First-principles data

- antipolar Pbca Hf$_{0.5}$Zr$_{0.5}$O$_2$ (010) slab in vacuum (8 cation layers), indexed with a = 10.0 Å, b = 5.2 Å, c = 5.1 Å, alternating Hf/Zr layers, no adsorbates: r2SCAN+rVV10 (remark: not checked against measurements) mean bond length of O bound to 2 cations (at the face with the higher vacuum level) 1.96 Å, mean Bader charge of O bound to 2 cations (at the face with the higher vacuum level) -1.21 e, mean bond length of O bound to 3 cations (at the face with the higher vacuum level) 2.09 Å, mean Bader charge of O bound to 3 cations (at the face with the higher vacuum level) -1.32 e, mean bond length of O bound to 4 cations (at the face with the higher vacuum level) 2.26 Å, mean Bader charge of O bound to 4 cations (at the face with the higher vacuum level) -1.38 e